Simulation summary

Compound & Symmetry & Case & Theory & Result \\
\hline
Al₃IrRe & I4₁/amd & - & revTPSS & magnetic moment 0.0 μB/atom \\
(010) Rh₃Sr₂ surface & Cmce & slab: large & BEEF-vdW, on RPBE's structures & H adsorption energy (BEEF-vdW) -0.49 eV; E_ads of CH₃ (BEEF-vdW) 0.43 eV; ΔΔE_ads(H − CH₃) from DFT with BEEF-vdW -0.93 eV \\
Sc₂MgO₄ & Fd3̄m & - & r²SCAN & ΔEf -3.6 eV/atom \\
Ni₄CaSr & F4̄3m & H at an interstitial site & r²SCAN & Eb of one added H atom 0.55 eV; effective volume of one added hydrogen atom 5.1 Å³; ΔM_tot of the cell on adding one H atom -0.27 μ_B \\